Simulation summary

monoclinic Cs2InNbSe4 (space group C2)
functional: r2SCAN+rVV10
theoretical density: 4.28 g cm⁻³
energy above the lowest-energy combination of other phases: 141 meV atom⁻¹
cohesive energy E$_{c}$: 3.79 eV per atom

cubic lead(II) titanate
functional: DFT (PBE)
modulus of elasticity in shear: 91 GPa
modulus of elasticity: 232 GPa
experiment: PbTiO3 (P4mm): Young's modulus = 81 GPa (298 K)